Calculated properties

We ran r2SCAN-D4//ωB97X-D3(BJ) on dissociative ionization of gaseous AsOF2 into AsOF + F⁺ + 2 e⁻ by electron impact (remark: not checked against measurements) and found that its Eth (thermochemical, 0 K) is 20.21 eV.

We ran HSE06 (relaxed in HSE06) on a-InGaZnO (In:Ga:Zn = 1:1:4) with one O atom replaced by N (oxygen position formerly bound to one gallium (1.82 Å) and two zinc atoms (1.90, 1.94 Å)) (remark: a learned potential made the glass; not checked against measurements, and a related check on crystals missed; one site in one model) and found that its reaction energy for filling the oxygen vacancy with ½N2 (charge state 0 → -1, Fermi level at the CBM, negative if favorable) is 0.35 eV and its reaction energy for filling the oxygen vacancy with ½N2 (charge state +2 → -1, Fermi level at the CBM, negative if favorable) is -0.36 eV.

When Y-doped monoclinic Hf0.5Zr0.5O2 (P21/c) with 6.25% of cation sites doped, charge-compensating O vacancies on 1.56% of O sites and uncompensated O vacancies on a further 1.56% (zero pressure, one Hf15Zr15Y2O62 SQS) is calculated with r²SCAN (remark: not checked against measurements), the min(apc, bpc, cpc) is 5.159 Å, the intermediate pseudocubic lattice parameter is 5.212 Å and the largest pseudocubic lattice parameter is 5.328 Å.

When the gas-phase protolysis WOCl4 + CH3OH → WO(CH3O)Cl3 + HCl is calculated with PW6B95-D3(BJ)//ωB97X-D3(BJ) (remark: the same calculation in ωB97M-V missed its lab check on activation energies), the singlet TS enthalpy relative to isolated reactants (T = 298 K) is -1.5 kJ/mol.

We ran r²SCAN on a pair made of H at an interstitial site and a B substitutional on Si in β-Si3N4 (total spin moment of 1 μB in the -1 charge state and 0 μB in the -2 charge state, with a metastable structure in the -2 charge state) (remark: one charge is never the lowest (negative U); it has rearranged away from the named sites; the pair isn't bound at some charges; such energies were too low in their lab check) and found that its vertical emission energy for recombination of a conduction band electron with the defect in charge state -1 is 0.66 eV, its vertical electron photoionization energy of the defect in charge state -2 is 4.25 eV, its vertical emission energy for radiative hole capture at charge state -2 is 0.74 eV and its vertical photoionization energy for hole emission from charge state -1 is 4.33 eV.

We ran BEEF-vdW on rescaled rev-vdW-DF2 geometries on the Al-terminated Al3Ta(110) surface with one Al atom at 5.3 Å depth replaced by Sn (remark: the same calculation in rev-vdW-DF2 missed its lab check on pure metals) and found that its formation energy of substitutional Sn on the Al site (relative to bulk solid α-Sn and Al) is 1.24 eV.

When the gas-phase reaction NHBr2 → NHBr + Br is calculated with ωB97M-V//PBE0-D3(BJ) (remark: not checked against measurements), the bond dissociation enthalpy (BDE) at 298 K is 155.7 kJ/mol, the ΔGr at 298 K and 1 bar is 117 kJ/mol, the ΔGr at 500 K and 1 bar is 91 kJ/mol and the ΔGr at 700 K and 1 bar is 64 kJ/mol.

When Nb on W's site beside N on Se's site in free-standing monolayer 2H-WSe2 is calculated with HSE06 (remark: such values missed their lab check), the transition level ε(0/-) measured from the VBM is 0.77 eV, the transition level ε(0/-) measured down from the CBM is 1.30 eV, the vacuum-referenced (0/-1) charge transition level is -4.70 eV, the transition level ε(-/2-) measured from the VBM is 1.79 eV, the transition level ε(-/2-) measured down from the CBM is 0.29 eV and the vacuum-referenced (-1/-2) charge transition level is -3.69 eV.

When a pair made of a single vacancy and Ga on a lattice site in Ge-I (total spin moment of 1 μB in the -2 charge state and 0 μB in the -3 charge state) is calculated with HSE06 + one-dimensional multiphonon theory (remark: less sure for a partly filled level; depends on the cell's size; other routes probably dominate; such values missed their lab check badly, and real capture can be far faster), the electron capture cross-section σn at 300 K via direct multiphonon emission, defect charge q = -2 before capture is 6.4e-18 cm², the electron capture cross-section σn at 150 K via direct multiphonon emission, defect charge q = -2 before capture is 2.1e-19 cm², the electron capture cross-section σn at 450 K via direct multiphonon emission, defect charge q = -2 before capture is 2.4e-17 cm², the direct multiphonon rate coefficient for electron capture at T = 300 K into the defect with initial charge q = -2 is 1.6e-10 cm³/s and the thermal activation energy of σn near 300 K, electron capture at q = -2 is 0.10 eV.

We ran r²SCAN on a Ga atom (neighbours O at 1.90, 1.91, 1.92, 1.95 and 2.12 Å; nearest metal In at 3.16 Å; 4.94 Å from the defect) at an O vacancy (charge +1; the missing O was bonded to 1 In, 1 Ga and 1 Zn; nearest metals Ga at 1.7 Å, Zn at 1.9 Å, In at 2.1 Å, In at 3.2 Å and Ga at 3.3 Å) in amorphous In-Ga-Zn-O (In:Ga:Zn = 4:2:3) (remark: a learned potential made the glass; this form is never the stable one in HSE06) and found that its l = 0 component of the spin population in the atom's PAW augmentation sphere is 0.002 electrons, its atomic p spin population (PAW sphere) is 0.002 electrons and its d-projected spin population within the atomic PAW sphere is 0.001 electrons.

We ran r2SCAN+rVV10 on the reaction OH* + Hhfac → hfac* + H2O (Hhfac = hexafluoroacetylacetone (enol)) on amorphous SiO2 surface with an OH density of 4.1 nm⁻² (in-plane cell area 1.45 nm²) (remark: one patch of a glass that a learned potential made; the slab has a lower form) and found that its d(Si–O) of the new bond in the product is 1.65 Å.

We ran r²SCAN on an O atom (bonded to 2 In and 1 Ga; 2.72 Å from the defect) at an O vacancy holding one H (charge -1; as H on metal; the missing O was bonded to 2 Ga and 1 Zn; nearest metals Ga at 1.7 Å, Ga at 1.9 Å, Zn at 2.4 Å, Ga at 2.6 Å and Ga at 3.7 Å) in amorphous In-Ga-Zn-O (In:Ga:Zn = 2:1:1) (remark: such values missed their lab check; a learned potential made the glass; the structure isn't a minimum in HSE06; metals trap two of the electrons, and in HSE06 such forms are almost never as stable as charge +1) and found that its oxygen-17 quadrupolar coupling C_Q is 4.99 MHz and its ηQ is 0.20.

We ran optB88-vdW//rev-vdW-DF2 on the dissociation step HBr(a) → Br(a) + H(a) on the C49-TiSi2(021) slab terminated by Si (bulk cell a < c < b) (remark: not checked against measurements) and found that its reaction energy with each species adsorbed separately is -1.71 eV.

We ran r2SCAN+rVV10//rev-vdW-DF2 on Mo(acac)3 adsorbed on the Mo(110) surface (acac: acetylacetonate) (remark: the same calculation in rev-vdW-DF2 missed its lab check on binding energies) and found that its harmonic free energy of adsorption at 10 Pa and 200 °C is -5.51 eV, its harmonic free energy of adsorption at 10 Pa and 300 °C is -5.10 eV and its harmonic free energy of adsorption at 10 Pa and 400 °C is -4.68 eV.

When an O atom (bonded to 1 In, 1 Ga and 2 Zn; 2.61 Å from the defect) at an O vacancy holding one H (charge -1; as H on metal; the missing O was bonded to 3 In and 1 Zn; nearest metals In at 1.7 Å, Zn at 2.0 Å, In at 2.5 Å, In at 2.7 Å and In at 2.8 Å) in low-density a-InGaZnO4 model with ρ = 5.53 g·cm⁻³ is calculated with LAK on r2SCAN geometries (remark: such values missed their lab check; a learned potential made the glass; it may ionize in a larger cell; metals trap two of the electrons, and in HSE06 such forms are almost never as stable as charge +1), the oxygen-17 quadrupolar coupling C_Q is -2.97 MHz.

When Cd in place of Al at the 180° domain wall on (10-10) in wurtzite AlN (the zigzag inversion boundary IDB*, charge -1, one defect per 93 Å² of wall) is calculated with PBEsol on r2SCAN+rVV10 geometries (remark: not checked against measurements; uncorrected for its images' field, which can attract the wall), the domain-wall binding energy of the defect (positive = bound) is 0.038 eV and the unsigned energy difference of the defect between the two domains is 0.000 eV.